revPBE gives Magnéli phase V₅O₉ a spin magnetic moment of V of 1.28 Bohr magnetons.